| Compound | Functional | Remark | Ru_Cu–V_Cu pair migration barrier [eV] |
|---|---|---|---|
| Ru diffusion in bulk fcc Cu | DFT (PBEsol) | the same calculation in r2SCAN missed its lab check | 1.33 |